Simulation summary

1. TaTiBa₂O₆ (P4/mmm), in the unit cell of Ba₂ZrTaO₆: rMS-RPBEl mean density of states in a window of roughly ±0.2 eV centred on EF 0.273 states/eV per atom